{"formula": "CuPt3O6", "sg": "Cmmm", "xc": "r2SCAN", "crystallographic density Dx [g/cm^3]": 11.06, "energy relative to competing phases [meV per atom]": -9, "E_coh [eV per atom]": 4.45}